DFT results

Q: What does r2SCAN+D3(BJ) give for LiIrO₂ [R-3m]?
A: The volume is 10 Å³ per atom.